Computed values

| formula | case | method | remark | result |
|---|---|---|---|---|
| clean Si(001)-2×1 | band of the antisymmetric Si-Cl stretch of Cl bonded to Si (one mode per cell) at the reacting site after the step SiH2Cl2(g) → SiHCl2* + H* (at neighbouring atoms of two dimers in one row (bare Ge and bare Ge)), 2.4 nm² cell | r2SCAN+rVV10 | the product may have lower forms | ⟨d⟩ of the stretching bonds 2.049 angstrom; Cartesian IFC between the bonded atoms in the bond direction 14.9 eV/Å² |
| alpha-cristobalite SiO2 (101) surface carrying 4.9 × 10¹⁴ single silanols/cm² | band of the O-H stretch of hydrogen-bonded OH bonded to Si (the lower in wavenumber of 2 such; one mode per cell) at the reacting site after the step O-H* + SiMe2(NMe2)2 → O-SiMe(NMe2)2* + CH4, 1.6 nm² cell | rev-vdW-DF2 | the product may have lower forms | ⟨d⟩ of the stretching bonds 1.035 angstrom |
| AlN(10-10), with one NH2 on each top Al and one H on each top N | band of the N-H stretch of weakly hydrogen-bonded NH bonded to three Al (6 modes per cell), 0.9 nm² cell | r2SCAN+rVV10 | - | ⟨d⟩ of the stretching bonds 1.030 angstrom; Cartesian IFC between the bonded atoms in the bond direction 36.0 eV/Å²; hydrogen-bonding distance r(H···N) 2.24 angstrom |
| (0001)-oriented β-Si3N4 with 6.0 NH2 and 6.0 NH surface species per nm² | band of the N-H stretch of hydrogen-bonded NH bonded to two Si (the higher in wavenumber of 2 such; one mode per cell) at the reacting site after the step N-H* + Si(nPr)Cl3 → N-Si(nPr)Cl2* + HCl, 1.5 nm² cell | DFT (PBEsol) | the product may have lower forms | ⟨d⟩ of the stretching bonds 1.045 angstrom |
| hydroxylated monoclinic HfO2(-111), with 2.3 terminal OH and 2.3 bridging OH per nm² | band of the O-C stretch of CH3 bonded to O (mixed with the rock of CH3 bonded to O; the higher in wavenumber of 2 such; one mode per cell) at the reacting site after the step O-H* + Hf(OMe)4 → O-Hf(OMe)3* + MeOH, 1.3 nm² cell | DFT (PBEsol) | the product may have lower forms | ⟨d⟩ of the stretching bonds 1.391 angstrom |
| diamond (111) face with all top-layer carbon atoms singly terminated by hydrogen | band of the symmetric Hf-Cl stretch of Cl bonded to Hf (one mode per cell) at the reacting site after the step C-H* + HfCl4 → C-HfCl3* + HCl, 0.9 nm² cell | rev-vdW-DF2 | the product may have lower forms | ⟨d⟩ of the stretching bonds 2.330 angstrom |
| Si0.5Ge0.5(100)-(2×1), with one H on each dimer atom | band of the Ge-H stretch of GeH bonded to Ge and two Si (one mode per cell) at the reacting site after the step Si-H* + Hf(NMe2)4 → Si-Hf(NMe2)3* + HNMe2, 1.2 nm² cell | r2SCAN+rVV10 | one random arrangement of the alloy; the product may have lower forms | ⟨d⟩ of the stretching bonds 1.544 angstrom; Cartesian IFC between the bonded atoms in the bond direction 14.7 eV/Å² |
| clean Ru(0001) surface | band of the antisymmetric Ru-N stretch of NH2 bonded to two Ru (one mode per cell) at the reacting site after the step NH3 → NH2* + H* (NH3 dissociates at a bond to H), 1.0 nm² cell | rev-vdW-DF2 | the product may have lower forms | ⟨d⟩ of the stretching bonds 2.109 angstrom |